Computed values

With HSE06 with spin-orbit coupling, we obtain for TlAgSn₂Te₂ (space group P3m1, trigonal) a ΔE_g (smallest vertical gap minus band gap, HSE06 with SOC) of 0.09 eV, a spin–orbit lowering of the HSE06 gap E_g of -0.19 eV and an energy gap E_g from HSE06 neglecting spin-orbit interaction of 0.00 eV.
Calculations on Ba₂HgAs₂ (space group Cmc2₁, orthorhombic) with HSE06 with spin-orbit coupling yield a ΔE_g (smallest vertical gap minus band gap, HSE06 with SOC) of 0.00 eV and a spin–orbit lowering of the HSE06 gap E_g of 0.04 eV.
Calculations on K5NaHg3PbSn2 (space group Ama2) with HSE06 with spin-orbit coupling yield a ΔE_g (smallest vertical gap minus band gap, HSE06 with SOC) of 0.22 eV, a spin–orbit lowering of the HSE06 gap E_g of -0.03 eV and an energy gap E_g from HSE06 neglecting spin-orbit interaction of 0.16 eV.
With HSE06 with spin-orbit coupling, we obtain for PbSnSe₃ (space group Pnma, orthorhombic) a ΔE_g (smallest vertical gap minus band gap, HSE06 with SOC) of 0.03 eV and a spin–orbit lowering of the HSE06 gap E_g of 0.05 eV.
With HSE06 with spin-orbit coupling, we obtain for GeSe₂S (space group Cc, monoclinic) a ΔE_g (smallest vertical gap minus band gap, HSE06 with SOC) of 0.28 eV and a spin–orbit lowering of the HSE06 gap E_g of 0.06 eV.
Calculations on CsSrBi (space group Pnma, orthorhombic) with HSE06 with spin-orbit coupling yield a ΔE_g (smallest vertical gap minus band gap, HSE06 with SOC) of 0.01 eV and a spin–orbit lowering of the HSE06 gap E_g of 0.34 eV.
Calculations on Ra5Pb2Te4 (space group R-3m) with HSE06 with spin-orbit coupling yield a ΔE_g (smallest vertical gap minus band gap, HSE06 with SOC) of 0.11 eV, a spin–orbit lowering of the HSE06 gap E_g of -0.48 eV and an energy gap E_g from HSE06 neglecting spin-orbit interaction of 0.00 eV.
Calculations on Ba₂Ag₂PbBi₂Te₄ (space group P3̄m1, trigonal) with HSE06 with spin-orbit coupling yield a ΔE_g (smallest vertical gap minus band gap, HSE06 with SOC) of 0.12 eV, a spin–orbit lowering of the HSE06 gap E_g of -0.36 eV and an energy gap E_g from HSE06 neglecting spin-orbit interaction of 0.00 eV.
With HSE06 with spin-orbit coupling, we obtain for CuGaGe₂As₄ (space group I4̄, tetragonal) a ΔE_g (smallest vertical gap minus band gap, HSE06 with SOC) of 0.00 eV and a spin–orbit lowering of the HSE06 gap E_g of 0.08 eV.
Calculations on PdGeS₃ (space group Pbam, orthorhombic) with HSE06 with spin-orbit coupling yield a ΔE_g (smallest vertical gap minus band gap, HSE06 with SOC) of 0.28 eV and a spin–orbit lowering of the HSE06 gap E_g of 0.00 eV.
Calculations on LiBiS₂ (space group P3̄m1, trigonal) with HSE06 with spin-orbit coupling yield a ΔE_g (smallest vertical gap minus band gap, HSE06 with SOC) of 0.03 eV and a spin–orbit lowering of the HSE06 gap E_g of 0.71 eV.
Calculations on CsBiO (space group P-3m1) with HSE06 with spin-orbit coupling yield a ΔE_g (smallest vertical gap minus band gap, HSE06 with SOC) of 0.78 eV, a spin–orbit lowering of the HSE06 gap E_g of -0.43 eV and an energy gap E_g from HSE06 neglecting spin-orbit interaction of 0.00 eV.
Calculations on KBiTe (space group P3̄m1, trigonal) with HSE06 with spin-orbit coupling yield a ΔE_g (smallest vertical gap minus band gap, HSE06 with SOC) of 0.08 eV, a spin–orbit lowering of the HSE06 gap E_g of -0.62 eV and an energy gap E_g from HSE06 neglecting spin-orbit interaction of 0.00 eV.
Calculations on ZnIn₂As₂Te (space group Pmn2₁, orthorhombic) with HSE06 with spin-orbit coupling yield a ΔE_g (smallest vertical gap minus band gap, HSE06 with SOC) of 0.00 eV and a spin–orbit lowering of the HSE06 gap E_g of 0.16 eV.
With HSE06 with spin-orbit coupling, we obtain for Li2HgSiTe4 (space group I-4) a ΔE_g (smallest vertical gap minus band gap, HSE06 with SOC) of 0.13 eV and a spin–orbit lowering of the HSE06 gap E_g of 0.31 eV.
With HSE06 with spin-orbit coupling, we obtain for Na₄Ba₂Pb₂Te₃ (space group R3̄m, rhombohedral) a ΔE_g (smallest vertical gap minus band gap, HSE06 with SOC) of 0.10 eV, a spin–orbit lowering of the HSE06 gap E_g of -0.26 eV and an energy gap E_g from HSE06 neglecting spin-orbit interaction of 0.00 eV.
With HSE06 with spin-orbit coupling, we obtain for TlAuSe (space group Cmcm, orthorhombic) a ΔE_g (smallest vertical gap minus band gap, HSE06 with SOC) of 0.05 eV and a spin–orbit lowering of the HSE06 gap E_g of 0.23 eV.
Calculations on LiBa4GaSb4 (space group Pban) with HSE06 with spin-orbit coupling yield a ΔE_g (smallest vertical gap minus band gap, HSE06 with SOC) of 0.00 eV and a spin–orbit lowering of the HSE06 gap E_g of 0.22 eV.